| Formula | Space group | Case | Method | Remark | Formation energy [eV per atom] | measured |
|---|---|---|---|---|---|---|
| Ti4Ta2AlCrC4 | P-6m2 | 1 + 1 superlattice | r²SCAN | doubtful: it includes the strain energy of another functional's geometry | -0.71 | - |
| TaNbCN | P3m1 | - | MACE-MPA-0 (machine-learned potential) | - | -0.63 | - |
| CdMgZn2Se2S2 | P3m1 | 2 + 2 superlattice | PBEsol | - | -0.81 | - |
| AuAgInSn | P2/m, #10 | 2/2 SL | MACE-MPA-0 (machine-learned potential) | doubtful: it relaxed to a cell whose proportions differ from the given one's by over 8% | -0.10 | - |
| Ba2SnGeO6 | P4/mmm, #123 | 1/1 SL | MACE-MPA-0 (machine-learned potential) | - | -2.26 | - |
| tetragonal tungsten trioxide | P4/nmm, #129 | - | PBE | doubtful: it includes the strain energy of another functional's geometry | -2.15 | WO3 (P21/c): formation enthalpy -200 kcal/mol, or -2.17 eV/atom |
| Cd2MnNiS4 | P3m1 | 2 + 2 superlattice | AM05 | doubtful: it includes the strain energy of another functional's geometry | -0.33 | - |
| Fe2Co2PdPtNi2 | R3m | 2 + 2 superlattice | PBE | - | 0.09 | - |
| PtNiGe2 | Pmc2_1, #26 | - | PBEsol | doubtful: it includes the strain energy of another functional's geometry | -0.44 | - |
| Nb2Mo4IrPt | Pm | - | LDA | - | -0.23 | - |
| HfNb2TiSi8 | Amm2, #38 | - | LDA | doubtful: it includes the strain energy of another functional's geometry | -0.58 | - |
| TaTiCo4Al2 | P4/mmm, #123 | 1/1 SL | PBE | - | -0.46 | - |